{"formula": "layered hexagonal AlN alloyed with Mg and Hf (16.7% and 16.7% of the cation sublattice, respectively), flat layers imposed", "case": "epitaxially strained to the (0001) plane of the wurtzite phase at +2% biaxial strain, single Al32Mg8Hf8N48 SQS", "xc": "DFT (r2SCAN)", "remark": "not checked against measurements", "lattice constant a [Å]": 3.304, "lattice constant c [Å]": 4.429}
{"formula": "wurtzite gallium(III) nitride", "case": "Sc–vacancy complex (ScGa–VGa), charge -3, atom: Ga with 4 N at 1.84 to 2.00 Å, 3.1 Å from the defect", "xc": "HSE06 ΔSCF on r2SCAN geometries", "remark": "such values missed their lab check, which had only other elements", "core-level Ga 2p binding-energy shift (relative to the perfect crystal) [eV]": -1.41}
{"formula": "monoclinic hafnium dioxide", "case": "La–Sn complex (LaHf–SnHf), charge -1, atom: O with 3 Hf at 2.04 to 2.16 Å, 2.7 Å from the defect", "xc": "r2SCAN ΔSCF", "remark": "such values missed their lab check", "core-level O 1s binding-energy shift (relative to the same site in the perfect crystal) [eV]": -0.89, "core-level O 1s binding-energy shift (relative to the mean over O's sites in the perfect crystal) [eV]": -0.64, "initial-state part of the O 1s shift (relative to the same site in the perfect crystal) [eV]": -0.87, "final-state (screening) part of the O 1s shift (relative to the same site in the perfect crystal) [eV]": -0.02}
{"formula": "solid Zr(C9H15N2Si)4 (C9H15N2Si has SMILES Cc1cc[n-]c(=N[Si](C)(C)C)c1)", "case": "molecular crystal, space group P-1, Z = 4 in the primitive cell", "xc": "rev-vdW-DF2", "density [g/cm³]": 1.261}
{"formula": "Cp ligand loss from Al(CH3CH(CH2)CH3)2(Cp)* to give Al(CH3CH(CH2)CH3)2* and adsorbed Cp on the Al/Ru-terminated (110) surface of RuAl", "xc": "harmonic transition-state theory on RPBE//rev-vdW-DF2", "log10 of the backward rate constant in s⁻¹ (300 °C, per site at unit coverages)": 7.4, "log10 of the reaction probability per collision from the gas (300 °C)": -2.2}
{"formula": "InMe3 adsorbed on Si(111), with one OH on each top Si atom", "case": "molecular adsorbate, areal density 0.87 nm⁻²", "xc": "rev-vdW-DF2//r2SCAN+rVV10", "remark": "not checked against measurements; an idealized termination; at best metastable, as a reacted form is lower in r2SCAN+rVV10", "adsorption energy (negative if bound) [eV]": -0.69}
{"formula": "amorphous In-Ga oxide (In:Ga = 3:1)", "case": "O atom (neighbours In at 2.12 Å (which has 5 O), In at 2.16 Å (5 O), In at 2.27 Å (5 O), In at 2.34 Å (4 O); 3.14 Å from the defect) at an O vacancy with one H 2.3 Å away (charge -1; as H on metal; the missing O was bonded to 4 In; the metals nearest to the vacant site are Ga at 1.6 Å, In at 2.2 Å, In at 2.3 Å, In at 2.6 Å and In at 3.7 Å)", "xc": "DFT (r2SCAN)", "remark": "such values missed their lab check; a learned potential made the glass; it may ionize in a larger cell; metals trap two of the electrons, and in HSE06 such forms are almost never as stable as charge +1", "quadrupole coupling C_Q of ¹⁷O [MHz]": -2.27, "field-gradient asymmetry η": 0.67}
{"formula": "Ni2Si", "sg": "Pnma", "case": "Mn migration by the vacancy mechanism, on Ni's site, paired with a vacancy of Ni, axes b < a < c, rich limits set by the pure elements or spontaneous vacancies, ignoring other compounds", "xc": "DFT (r2SCAN)", "remark": "this method missed its lab check; diffusion in real samples may be far faster", "activation energy of diffusion with equilibrium vacancies (Ni-rich) [eV]": 2.49, "activation energy of diffusion with equilibrium vacancies (Si-rich) [eV]": 1.70}